| compound | symmetry | system | theory | remark | formation energy [eV] |
|---|---|---|---|---|---|
| GeO8SiZr2 | I-4, #82 | neutral vacancy on the Zr sublattice (V_Zr) (site 1 of 2), 24 atoms per supercell, pure elements as reference | r2SCAN | doubtful: it includes the strain energy of another functional's geometry | 18.22 |
| willemite-II Si3N4 | I-43d | neutral N vacancy, 28-atom cell, Si-rich | r2SCAN+D3(BJ) | doubtful: it includes the strain energy of another functional's geometry | 3.87 |